In1 Pd2 Pt1 [P4/mmm]
functional: PET-MAD-S 1.6 (machine-learned potential)
C44: 65.82 GPa
isotropic Poisson ratio (VRH): 0.343
aggregate compressional wave velocity VP: 3.957 km s⁻¹
transverse sound velocity vt of the polycrystalline aggregate: 1.935 km s⁻¹
θD from the mean sound velocity: 256.6 K

Cu2 Mg1 Sr1 Zn2 [P-3m1]
functional: PET-OMat-S (machine-learned potential)
C44: 20.36 GPa
isotropic Poisson ratio (VRH): 0.282
aggregate compressional wave velocity VP: 4.116 km s⁻¹
transverse sound velocity vt of the polycrystalline aggregate: 2.267 km s⁻¹
θD from the mean sound velocity: 277.8 K

FrYSe2 [R-3m]
functional: PET-MAD-S 1.6+D3(BJ) (machine-learned potential)
C44: 17.38 GPa
isotropic Poisson ratio (VRH): 0.243
aggregate compressional wave velocity VP: 3.192 km s⁻¹
transverse sound velocity vt of the polycrystalline aggregate: 1.861 km s⁻¹
θD from the mean sound velocity: 191.1 K

KTlS [P3m1]
functional: MACE-MPA-0 (machine-learned potential)
C44: 6.72 GPa
isotropic Poisson ratio (VRH): 0.311
aggregate compressional wave velocity VP: 2.378 km s⁻¹
transverse sound velocity vt of the polycrystalline aggregate: 1.245 km s⁻¹
θD from the mean sound velocity: 129.0 K

InGa3Al4As8 [R3m]
functional: PET-OMat-S (machine-learned potential)
C44: 32.57 GPa
isotropic Poisson ratio (VRH): 0.250
Vickers hardness predicted by an empirical model: 5.538 GPa
aggregate compressional wave velocity VP: 5.005 km s⁻¹
transverse sound velocity vt of the polycrystalline aggregate: 2.889 km s⁻¹
θD from the mean sound velocity: 329.4 K

Sc2 Ti1 Zn1 [P4/mmm]
functional: MACE-MPA-0 (machine-learned potential)
C44: 63.56 GPa
isotropic Poisson ratio (VRH): 0.274
aggregate compressional wave velocity VP: 5.449 km s⁻¹
transverse sound velocity vt of the polycrystalline aggregate: 3.040 km s⁻¹
θD from the mean sound velocity: 373.9 K

TiRuRhAl [P4mm]
functional: PET-OMAD-S (machine-learned potential)
C44: 97.63 GPa
isotropic Poisson ratio (VRH): 0.280
aggregate compressional wave velocity VP: 6.345 km s⁻¹
transverse sound velocity vt of the polycrystalline aggregate: 3.506 km s⁻¹
θD from the mean sound velocity: 486.1 K

Cu3 Na1 Se2 [P-3m1]
functional: PET-OMAD-S (machine-learned potential)
C44: 14.58 GPa
isotropic Poisson ratio (VRH): 0.257
aggregate compressional wave velocity VP: 2.947 km s⁻¹
transverse sound velocity vt of the polycrystalline aggregate: 1.685 km s⁻¹
θD from the mean sound velocity: 199.5 K

Mg1 O3 Pt1 [R3c]
functional: MACE-MPA-0 (machine-learned potential)
C44: 89.09 GPa
isotropic Poisson ratio (VRH): 0.318
aggregate compressional wave velocity VP: 5.761 km s⁻¹
transverse sound velocity vt of the polycrystalline aggregate: 2.974 km s⁻¹
θD from the mean sound velocity: 448.2 K

B2 Nb4 Sb1 Sn1 [P-6m2]
functional: SevenNet-l3i5 (machine-learned potential)
C44: 51.48 GPa
isotropic Poisson ratio (VRH): 0.363
aggregate compressional wave velocity VP: 5.082 km s⁻¹
transverse sound velocity vt of the polycrystalline aggregate: 2.354 km s⁻¹
θD from the mean sound velocity: 308.7 K

As1 Be1 Na1 [P-6m2]
functional: PET-OMAD-S (machine-learned potential)
C44: 11.84 GPa
isotropic Poisson ratio (VRH): 0.212

AgCuF6 [P312]
functional: SevenNet-l3i5 (machine-learned potential)
C44: 25.84 GPa
isotropic Poisson ratio (VRH): 0.334
aggregate compressional wave velocity VP: 4.103 km s⁻¹
transverse sound velocity vt of the polycrystalline aggregate: 2.047 km s⁻¹
θD from the mean sound velocity: 292.0 K

V3 W5 [P4/mmm]
functional: MACE-MPA-0 (machine-learned potential)
C44: 76.98 GPa
isotropic Poisson ratio (VRH): 0.356
aggregate compressional wave velocity VP: 5.463 km s⁻¹
transverse sound velocity vt of the polycrystalline aggregate: 2.580 km s⁻¹
θD from the mean sound velocity: 349.4 K

Al2 Ru1 Zr1 [F-43m]
functional: GGA-PBEsol
C44: 95.14 GPa
isotropic Poisson ratio (VRH): 0.379

WTi2Pt [P4/mmm]
functional: EAM (force field)
C44: 96.69 GPa
isotropic Poisson ratio (VRH): 0.356
aggregate compressional wave velocity VP: 4.871 km s⁻¹
transverse sound velocity vt of the polycrystalline aggregate: 2.306 km s⁻¹
θD from the mean sound velocity: 302.5 K

Hf4 P1 Zn1 [I422]
functional: SevenNet-0 (machine-learned potential)
C44: 53.59 GPa
isotropic Poisson ratio (VRH): 0.360
aggregate compressional wave velocity VP: 4.087 km s⁻¹
transverse sound velocity vt of the polycrystalline aggregate: 1.909 km s⁻¹
θD from the mean sound velocity: 241.3 K